compound & space group & case & functional & d(H···O) to the closest acceptor that O–H points towards [Å] & oxygen–oxygen distance from the donor to the closest acceptor that its O–H bond points towards [Å] & O-H···O angle to the nearest acceptor that the O-H bond points toward [deg] \\
\hline
HfO2 & Pca21 & Y on Hf's site next to interstitial H, charge 0, C1 symmetry, atom: the defect's H, with 1 O and 2 Hf as neighbours & r2SCAN & 1.95 & 2.66 & 128 \\